Computed values

Task: estimate the r²SCAN+rVV10 result for HNMe2 adsorbed on hydroxylated bixbyite Y2O3(111), with 3.1 bridging OH per nm² (coverage 0.52 per nm², intact).
Answer: shortest N(adsorbate)-Y(surface) bond length 2.57 angstrom, smallest H-acceptor separation among adsorbate-donated N-H···O hydrogen bonds 2.01 angstrom, largest Δd(N-H) on adsorption 0.015 angstrom and largest Δd(C-N) on adsorption 0.011 angstrom